DFT results

| crystal | space group | case | functional | orientationally averaged κph at T = 300 K from the BTE with HSE06 force constants [W/mK] | smallest principal value of the HSE06 BTE lattice thermal conductivity tensor at 300 K [W/mK] | κL,max/κL,min at 300 K (HSE06, BTE) | average fractional linewidth Γ/ω at T = 300 K from the HSE06 phonon BTE [%] | proportion of lattice thermal conductivity due to interband phonon tunnelling at 300 K (Boltzmann transport, HSE06) [%] |
|---|---|---|---|---|---|---|---|---|
| Se1 Si2 | Cmcm, no. 63 | temperature: 300 | Boltzmann equation in the hybrid HSE06+D3 | 18.86 | 2.32 | 11.76 | 0.69 | 0.35 |